Computed values

## half-Heusler BiNiY, neutral Bi self-interstitial, 24-atom host supercell
PBEsol results
maximum host-atom displacement Δr_max: 0.223 Å

## ordered Ge1.5Si1.5N4 in R3, neutral Si self-interstitial, 28-atom host supercell
r2SCAN results
maximum host-atom displacement Δr_max: 0.659 Å

## MnSb2Se4 in P-1, neutral Sb self-interstitial, 28-atom host supercell
rVV10 results
remark: not the ground state; doubtful: the cell, or its vacuum, may be too small for this result
maximum host-atom displacement Δr_max: 2.184 Å

## Ga4P3N in P-43m, neutral F interstitial, 32-atom cell
PBE results
maximum host-atom displacement Δr_max: 0.113 Å

## ReNa5O6 in C2/m, neutral O vacancy (site 1 of 2), 36-atom host supercell
PBEsol results
maximum host-atom displacement Δr_max: 0.375 Å

## Mg3Pb2As2O2 in I4/mmm, neutral Mg self-interstitial, 36-atom host supercell
PBEsol results
maximum host-atom displacement Δr_max: 1.218 Å

## Sc4InN5 in C2/m, neutral O interstitial, 30-atom cell
PBEsol results
maximum host-atom displacement Δr_max: 0.382 Å

## kyanite (Al2SiO5) in P-1, neutral O vacancy (site 3 of 10), 32-atom cell
PBEsol results
maximum host-atom displacement Δr_max: 0.215 Å